## triclinic Ti5W (P-1, no. 2)
PBEsol results
min. optical phonon freq. at Γ (imag. as negative): 111.2 1/cm

## tetragonal In2MgTe4 (I4/m, no. 87)
PET-OMAD-S (machine-learned potential) results
bulk modulus: 16 GPa